Calculated properties

ωB97X-D3(BJ) run on first-order saddle point on the gas-phase protolysis pathway from In(CH₃)(OH)₂ + H₂O to In(OH)₃ + CH₄, along the singlet reaction coordinate finished: forming H–C bond length = 1.41 angstrom, Mayer bond index for the forming H-C bond = 0.47
ωB97X-D3(BJ) run on first-order saddle point on the gas-phase protolysis pathway from Si(CH₃)₂(OCH₃)₂ + CH₃OH to Si(CH₃)(OCH₃)₃ + CH₄, along the singlet reaction coordinate finished: forming H–C bond length = 1.50 angstrom, Mayer bond index for the forming H-C bond = 0.34